Simulation summary

crystal, symmetry, case, theory, result
Ba2AuZn3, "Fmmm, orthorhombic", -, r2SCAN, cell parameter a 9.203 Å; cell length b 9.226 Å; lattice parameter c 15.89 Å
Y2CuGa, "P4/mmm, tetragonal", "mercury at the gallium position (Hg_Ga), sublattice concentration 1/8", r2SCAN, substitutional energy 0.27 eV
CaMg3Cu3, "P63/m, hexagonal", -, r2SCAN, cell parameter a 8.583 Å; lattice parameter c 4.244 Å; ρ 3.724 g/cc; average nearest-neighbor distance ⟨dNN⟩ 2.637 Å; minimum nearest-neighbour distance 2.510 Å
Ba8ZnGa2 (110), "C2/m, monoclinic", 11.0 Å thick, PBEsol, work function Φ 2.36 eV